Calculated properties

Calculations on ZrSnS3Se (space group Pmn21) with rVV10 yield a volume of 24.5 Å^3/atom.
With DD-r2SCANH, we obtain for Se_Te^0 (site 2 of 3) in Pb4SeTe3 (space group Pm) (32-site supercell) a calculated width of the largest electronic gap close to E_F of 0.830 eV and a calculated occupied-unoccupied gap of 0.830 eV.
With DFT (r2SCAN), we obtain for the (100) face of Sc5SbSe5 (space group C2/m) (film thickness 11.5 Å) a density of states within about 0.2 eV of the Fermi energy of 0.505 states/eV per atom.
With DD-RSH-CAM, we obtain for MgZrTiO5 (space group Cmc2_1) a calculated width of the largest electronic gap close to E_F of 6.817 eV and a calculated occupied-unoccupied gap of 6.817 eV.